MgSc2Nb3N6 (C2/m) | r2SCAN | average Bader volume of Mg 4.5 Å³ | average Bader volume of Sc 8.5 Å³ | average Bader volume of Nb 11.0 Å³ | average Bader volume of N 12.4 Å³
ThB2O5 (C2/c) | r2SCAN | average Bader volume of Th 17.5 Å³ | average Bader volume of B 1.5 Å³ | average Bader volume of O 16.2 Å³
Sc₂Fe₃Al (#166) | r2SCAN | average Bader volume of Sc 11.5 Å³ | average Bader volume of Fe 18.6 Å³ | average Bader volume of Al 13.1 Å³
MnRh₃In₂ (#65) | r2SCAN | average Bader volume of Mn 11.0 Å³ | average Bader volume of Rh 17.9 Å³ | average Bader volume of In 14.6 Å³
Y₂Zn₇Ga (#115) | r2SCAN | average Bader volume of Y 16.7 Å³ | average Bader volume of Zn 17.8 Å³ | average Bader volume of Ga 19.1 Å³
V₂CrGa₂ (#12) | r2SCAN | average Bader volume of V 12.2 Å³ | average Bader volume of Cr 12.9 Å³ | average Bader volume of Ga 16.6 Å³
YAgOS (R-3m) | r2SCAN | average Bader volume of Ag 18.1 Å³ | average Bader volume of Y 13.3 Å³ | average Bader volume of O 15.0 Å³ | average Bader volume of S 23.1 Å³
Sr₂NiP₂ (#12) | r2SCAN | average Bader volume of Sr 19.1 Å³ | average Bader volume of Ni 17.1 Å³ | average Bader volume of P 28.2 Å³